Computed values

PBE+D3(BJ) predicts that CdI2-type HfSe2 has a B0 of 37 GPa.

GGA-PBE gives Hf2SnBaO6 in P4/mmm, tetragonal a minimum optical phonon frequency ω_min at the Γ point (imaginary modes negative) of -125.9 cm⁻¹.